At the DFT (LDA) level, InAl6Sb3As4 (C2/m) (at 2 GPa) shows a density of states within about 0.4 eV of the Fermi level of 0.357 states/eV per atom. According to DFT-r2SCAN, VPtAl intermetallic (F-43m) (remark: doubtful: the gap is so narrow that the bands may be inverted) has a hole mass (harmonic mean over directions) of 0.350 m_e.